Simulation summary

Compound, Space group, Theory, Result
K2Cd(SeO4)2·2H2O, "P-1, triclinic", r²SCAN, zz component of the Cd electric-field-gradient tensor in its principal axis system -2.42 ×10²¹ V/m²; EFG asymmetry parameter η at the Cd site 0.69
C12H14CoN4O6, "P-1, triclinic", r2SCAN+rVV10, elastic stiffness C44 10.9 GPa; elastic stiffness C55 21.0 GPa; elastic stiffness C66 10.1 GPa; elastic stiffness C14 10.2 GPa; elastic stiffness C15 -16.8 GPa; elastic stiffness C16 -12.2 GPa
Rb2MgZnCl6, R-3m, r2SCAN + spin-orbit coupling, valence-band spin splitting 0.00 meV; α (VB spin splitting) 0.00 eV Å; conduction-band spin splitting 0.00 meV; conduction-band spin-splitting coefficient α 0.00 eV Å
Li1 Pd2 Sn2, "P-3m1, trigonal", r²SCAN, reflectance at a wavelength of 450 nm 58 %; reflectance at a wavelength of 550 nm 52 %; reflectance at a wavelength of 633 nm 51 %; reflectance at a wavelength of 650 nm 51 %